| formula | symmetry | system | theory | remark | substitution energy [eV] |
|---|---|---|---|---|---|
| SrCa₃Rh | R3̄m, rhombohedral | Zr substitutional on Ca (Zr_Ca), 1/21 substitution | GGA-PBEsol | - | 0.48 |
| Sr₂HfTiO₆ | C2/m, monoclinic | Sn substitutional on Ti (Sn_Ti), 1/4 substitution | HSE | - | 4.94 |
| NiAs-type titanium monosulfide | - | Ta substitutional on Ti (Ta_Ti), 1/18 substitution | rev-vdW-DF2 | doubtful: it includes the strain energy of another functional's geometry | 1.30 |
| Ca₂Rh₃Zn | R3̄m, rhombohedral | Li substitutional on Zn (Li_Zn), 1/4 substitution | r2SCAN+SOC | - | 0.96 |
| MgHfZrZn | P4mm, tetragonal | Ta substitutional on Hf (Ta_Hf), 1/8 substitution | BEEF-vdW | doubtful: it includes the strain energy of another functional's geometry | 0.57 |
| Ta₃WO₆ | R3, rhombohedral | Zr substitutional on Ta (Zr_Ta) (site 3 of 3), 1/12 substitution | GGA-PBEsol | - | -1.81 |
| Ba₄Nb₂O₉ | P6₃/m, hexagonal | Sr substitutional on Ba (Sr_Ba) (site 3 of 3), 1/8 substitution | HSE | - | -0.12 |
| chalcopyrite-type CuPN₂ | - | Ge substitutional on N (Ge_N), 1/16 substitution | PET-MAD-S 1.6 (machine-learned potential) | - | 4.11 |
| WNi₉Sn₂ | P4/mmm, tetragonal | Zn substitutional on Sn (Zn_Sn), 1/8 substitution | GGA-PBEsol | - | -0.22 |
| Sn₃GeO₈ | Pmmm, orthorhombic | P substitutional on O (P_O) (site 4 of 4), 1/16 substitution | r²SCAN | doubtful | 6.77 |
| Mg5Ni | P-62m | Co substituting for Ni, 1 in 6 | HSE | - | 0.30 |
| LaZnSi | P63/mmc | Li substituting for Zn, 1 in 12 | r2SCAN+SOC | doubtful: it includes the strain energy of another functional's geometry | 0.63 |
| Ag2GaAl4 | R-3m | Pb substituting for Ag, 1 in 8 | rMS-RPBEl | doubtful: it includes the strain energy of another functional's geometry | 1.53 |
| Pd4Ag5Sn3 | P3m1 | In substituting for Sn (next to 6 Ag and 6 Sn), 1 in 12 | HSE | doubtful: it includes the strain energy of another functional's geometry | -0.29 |
| Ti3Co4Zn | R-3m | Hf substituting for Ti (14-fold site), 1 in 12 | r2SCAN+rVV10 | doubtful: it includes the strain energy of another functional's geometry | 0.23 |
| MgVO₃ | Cmcm, orthorhombic | Sb substitutional on vanadium (Sb_V), 1/6 substitution | r2SCAN+D3(BJ)-ATM | - | 5.61 |
| YSc₂Rh₃ | P4/mmm, tetragonal | Ir substitutional on Rh (Ir_Rh) (13-fold site), 1/12 substitution | r²SCAN | - | -0.10 |
| low-cristobalite aluminum phosphate | - | Pb substitutional on Al (Pb_Al), 1/4 substitution | GGA-PBEsol | - | 6.46 |
| Sn₃Si₄C₃ | P1, triclinic | P substitutional on C (P_C) (site 3 of 3), 1/9 substitution | r2SCAN+SOC | doubtful: it includes the strain energy of another functional's geometry | -0.81 |
| ZrPd6Ga | P4/mmm | Ag substituting for Pd (next to 2 Ga, 8 Pd and 2 Zr), 1 in 24 | HSE | doubtful: it includes the strain energy of another functional's geometry | 0.77 |
| CuSbTe | P2₁3, cubic | P substitutional on Te (P_Te), 1/8 substitution | HSE | - | 0.59 |
| Nb5Ge2Sb | Fmmm | Cd substituting for Sb, 1 in 4 | GGA-PBEsol | - | 1.27 |
| CsCl-type cobalt aluminide | - | Cu substitutional on Co (Cu_Co), 1/16 substitution | MACE-MPA-0 (machine-learned potential) | - | 0.83 |
| Cu2ZnSiS2Te2 | C2 | Sb substituting for Te, 1 in 8 | r²SCAN | - | 1.03 |
| magnesium boron nitride (Mg₃BN₃) | P6₃/mmc, hexagonal | P substitutional on N (P_N) (5-fold site), 1/24 substitution | GGA-PBEsol | - | 2.50 |
| NaInP | C2/m, monoclinic | Pb substitutional on P (Pb_P), 1/12 substitution | r2SCAN+rVV10 | - | 1.57 |
| CaCu₂AlS₄ | I4̄2m, tetragonal | Cd substitutional on Al (Cd_Al), 1/4 substitution | rMS-RPBEl | doubtful: it includes the strain energy of another functional's geometry | 2.55 |
| corundum-type titanium(III) oxide | - | Pd substitutional on Ti (Pd_Ti), 1/16 substitution | r2SCAN+D3(BJ) | - | 4.97 |
| Zr₂TaSe₆ | P1̄, triclinic | Br substitutional on Se (Br_Se) (next to 2 Ta and 1 Zr), 1/24 substitution | rVV10 | - | -0.76 |
| Ti₅Ge₃ | P3̄1m, trigonal | Sb substitutional on Ge (Sb_Ge), 1/18 substitution | DFT-LDA | doubtful: it includes the strain energy of another functional's geometry | 0.82 |
| GeS2 | P42/nmc | Co substituting for Ge, 1 in 8 | vdW-DF-cx | doubtful: it includes the strain energy of another functional's geometry | 1.08 |
| Si₁₁C | Pmm2, orthorhombic | As substitutional on Si (As_Si) (site 5 of 7), 1/44 substitution | r²SCAN | - | -0.02 |